DFT results

With PBEsol (partly with r2SCAN force constants) + T-matrix and Boltzmann transport, we obtain for a substitutional Ni atom in diamond-cubic Ge (space group Fd-3m) (defect conc. 1E20/cm³, charge 0) (remark: the same calculation in r2SCAN missed its lab check; rough, as its electronic state depends on the k-points; the host's gap nearly or wholly closes in this functional; rough, as an atom is too loosely held to be harmonic; the force constants are rough) a lattice thermal conductivity at 300 K with defect scattering from the mass difference only of 49.4 W m⁻¹ K⁻¹ and a lattice thermal conductivity κ_L at 300 K including only the force-constant perturbation of the defect of 16.5 W m⁻¹ K⁻¹.

With HSE06 on r2SCAN geometries, we obtain for an O atom (bonded to 1 Ga and 2 Zn; 3.21 Å from the defect) at an O vacancy (charge +2; the missing O was bonded to 3 Ga; nearest metals Ga at 1.9 Å, Ga at 2.1 Å, Ga at 2.4 Å, Ga at 3.3 Å and Ga at 3.3 Å) in amorphous oxide with a metal composition of In:Ga:Zn = 1:3:2 (remark: such values missed their lab check; a learned potential made the glass; includes a lasting rearrangement of the glass) a ¹⁷O QCC (C_Q) of 4.99 MHz.

With r2SCAN+rVV10, we obtain for a polar Pca2_1 HfO2(001) slab between the (110) faces of two molybdenum electrodes shorted together (8 cation planes thick, bcc Mo strained to fit the film, abrupt single-domain model, polarization counted from cubic fluorite, with 1/2 O removed for each outermost cation at its top interface, polarized away from the top interface, at the interface that the polarization points away from) (remark: not checked against measurements) an interface distance d from the film's terminal cations to the electrode's first atomic layer of 2.69 Å, a buckling of the interfacial electrode plane of 0.19 Å, an areal Bader charge density of the nearer half of the electrode of -0.09 e/nm², an average Bader charge of the film's outermost O atoms of -1.26 e and a greatest out-of-plane protrusion of the film's O atoms past its interfacial cation layer of 1.32 Å.

Calculations on the etch step (*Ge)GeCl3 + HCl(g) → *GeH + GeCl4(g) (HCl breaking the last Ge-Ge back bond; once the site has reacted with 2 Cl2) on (100) surface of Si0.5Ge0.5 in the 2×1 reconstruction with one Cl at each end of every dimer (site: Ge, initial bonds (Å): Cl 2.17, Cl 2.17, Cl 2.18, Ge 2.57, bond broken: 2.57 Å, cell area: 1.22 nm²) with RPBE//r2SCAN+rVV10 (remark: r2SCAN+rVV10 missed its lab check on barriers; includes the strain of a crowded layer; may include the relief of strain in an etched pit; one random arrangement of the alloy) yield an activation energy of the reverse reaction starting from the adsorbed products of 2.51 eV.

Calculations on the reaction O-SiHCl2* + OH → O-SiHCl(OH)* + Cl (ligand's substitution by a radical; following O-H* + SiHCl3 → O-SiHCl2* + HCl; the grafted Si is bonded to one O of the surface) on α-cristobalite SiO2(101) with 4.9 single silanols per nm² (1.63 nm² cell) with r2SCAN+rVV10 (remark: not checked against measurements) yield a reaction energy from separated reactants to separated products of -1.09 eV, a reaction energy to the adsorbed product state, referenced to the separated reactants, before desorption of -1.16 eV and an energy cost of desorbing the gaseous product from the surface of 0.07 eV.

With HISS, we obtain for N on the O site adjacent to the H interstitial in beta-Ga2O3 (space group C2/m) (O site type: 3 × Ga at mean 1.91 Å, spin polarization 1 μB at q = +3 and 0 μB at q = +2, metastable minimum used for q = +2) (remark: the pair isn't bound at some charges; such barriers missed their lab check, and real ones can be far lower) a ΔE_b for electron capture, q = +3 (classical, from potential energy curves along the configuration coordinate) of 0.36 eV and a nonradiative electron capture barrier in the Marcus approximation, charge state +3 before capture of 0.13 eV.

With DD-PBE0 on HSE06 geometries, we obtain for Hf on the In site adjacent to the F interstitial in bixbyite In2O3 (space group Ia-3) (charge +1, spin 1/2, on the In site with 6 O at a mean 2.19 Å, about C1 symmetry, nucleus: In with 6 O at 2.09 to 2.23 Å, 2.13 Å from the atom with the most spin) (remark: a lower, rearranged state exists) an e²Qq/h of ¹¹⁵In of 134 MHz and an integrated spin magnetization in the atom's Voronoi volume of -0.005 electrons.

Calculations on the band of the C-H stretch of CH bonded to two C and Co (5 modes per cell) at the reacting site after the step CoCp(CO)2 → Co(C5H5)(CO)* + CO* on bare ruthenium (0001) substrate (1.0 nm² surface cell) with rev-vdW-DF2 (remark: such values missed their lab check in r2SCAN+rVV10; the product may have lower forms) yield an ω_harm (intensity-weighted mean) of 3142 1/cm.